Task: estimate the DFT-HSE06 result for copper at the silver position (5-fold site) in BaAg3Sn (I4mm) (on 1 of 15 sublattice sites).
Answer: density of states within about 0.4 eV of the Fermi level 0.343 states/eV per atom